DFT results

At the v2-sregTM level, tetragonal Nb₃Co [P4/mmm] (cell parameters taken from Nb₃Ru) shows a total magnetic moment per atom of 0.29 μ_B/atom.

At the HSE06 level, rhombohedral NaFeSb₂O₆ [R3] (cell parameters taken from NaFeBi₂O₆) shows a maximum local spin moment of 4.195 Bohr magnetons.